DFT results

- orthorhombic AgAuTi4 (Cmmm): r²SCAN formation energy -0.23 eV/atom
- monoclinic Ag2O4Rb2Th (C2/m): HSE06 highest zone-centre vibration of the computed cell 626.7 cm⁻¹